First-principles data

Ga1 P1, Pt_Ga, net spin 1 μB at charge 0 and 0 μB at charge -1
functional: HISS
remark: the spin is unsure; a lower electronic state was found; such values missed their lab check
vertical emission energy if radiative (electron capture at charge 0): 1.28 eV
vertical photoionization energy (electron release from charge -1): 1.73 eV
vertical emission energy if radiative (hole capture at charge -1): 0.81 eV
vertical photoionization energy (hole release from charge 0): 1.26 eV

Co [#194], step along [0001] on the (10-10) surface, unreconstructed, terrace ending in a close pair of planes, one layer high, from the vicinal (4-1-30) surface with terraces 8.6 Å wide, second lowest-energy edge termination in PBEsol, whose least coordinated atom is Co with 5 neighbours
functional: LDA on rescaled PBEsol geometries
remark: the same calculation in r2SCAN+rVV10 missed its lab check
step formation energy per period: 1174 meV
step formation energy per length: 299.5 meV/Å

gaseous MnO2F, name: fluorodioxomanganese
functional: G0W0@ωB97X-D3(BJ)//ωB97X-D3(BJ)
remark: not checked against measurements; a ground state's spin is unsure
binding energy of occupied level 7 (counted from the highest, with levels of like energy grouped): 14.6 eV
binding energy of occupied level 8 (counted from the highest, with levels of like energy grouped): 15.1 eV
binding energy of occupied level 9 (counted from the highest, with levels of like energy grouped): 15.1 eV
binding energy of occupied level 10 (counted from the highest, with levels of like energy grouped): 15.7 eV
binding energy of occupied level 11 (counted from the highest, with levels of like energy grouped): 15.8 eV
binding energy of occupied level 12 (counted from the highest, with levels of like energy grouped): 16.3 eV

Ge–Ge bond rupture on H₂O attack in aqueous medium (germanium represented by the cluster Ge(GeH3)(OH)2–GeH3), 4 further explicit waters, in pure water, associative path
functional: r2SCAN-D4/SMD//B3LYP-D4
remark: this method missed its lab check
Gibbs energy of the reactant complex relative to the separated reactants (25 °C): 7.2 kJ/mol
Gibbs energy of the first intermediate relative to the separated reactants (adduct, 25 °C): 78.3 kJ/mol
Gibbs energy of the second intermediate relative to the separated reactants (with the bond broken and a new group on the center, 25 °C): 117.3 kJ/mol
Gibbs energy of the product complex relative to the separated reactants (25 °C): 7.0 kJ/mol

α-cristobalite SiO2(101) with a single-silanol density of 4.9 nm⁻², band of the torsion of OH bonded to Si (mixed with the bend of OH bonded to Hf; the lower in wavenumber of 2 such; one mode per cell) at the reacting site after the step Hf-O-H* + InMe3 → Hf-O-InMe2* + CH4 (earlier: HfCl4 binds at O-H and loses Cl as HCl, then H2O replaces the grafted group's Cl with OH, releasing HCl (three times)), 1.6 nm² cell
functional: rev-vdW-DF2
remark: not checked against measurements; the product may have lower forms
infrared intensity (per cell, field normal to the surface): 14 km/mol

reaction MoH2Cp2(g) + NH3(g) → MoN(s) + 25/6 C2H2(g) + 5/3 CH4(g)
functional: RPBE//rev-vdW-DF2
remark: this method missed its lab check, putting depositions too far uphill
electronic reaction energy: 6.14 eV
reaction free energy with each gas at 1 bar (200 °C): 2.77 eV
reaction free energy with each gas at 1 bar (300 °C): 2.14 eV
reaction free energy with each gas at 1 bar (400 °C): 1.50 eV

sandwich of m-phase HfO2(010) between tungsten (110) slabs (oxygen content raised by 5.6 atoms per nm²), W atom (bonded to 1 H at 1.90 Å, 1 O at 2.30 Å and 7 W at 2.63 to 3.12 Å; bonded to the added H; in the electrode's outer plane) at interstitial H (1.3 Å outside the electrode's outer plane) in a stack
functional: LAK ΔSCF on r2SCAN geometries
remark: atoms' shifts narrowly missed their lab check; one small model of the interface
core-level W 4f7/2 binding energy (from the Fermi level, calibrated to one measured line): 31.18 eV
core-level W 4f binding-energy shift (relative to the mean line inside the electrode without the defect): 0.02 eV

amorphous Ga2O3, Ga atom (with a share of the trapped electrons; neighbours O at 1.90, 1.90 and 1.91 Å; nearest metal Ga at 2.41 Å; 1.65 Å from the defect) at an O vacancy holding one H (charge -1; as H on metal; the missing O was bonded to 3 Ga; nearest metals Ga at 1.7 Å, Ga at 1.7 Å, Ga at 2.0 Å, Ga at 3.3 Å and Ga at 3.3 Å)
functional: HSE06 on r2SCAN geometries
remark: such values missed their lab check; a learned potential made the glass; metals trap two of the electrons
quadrupole coupling C_Q of ⁷¹Ga: -27.5 MHz
field-gradient asymmetry η: 0.63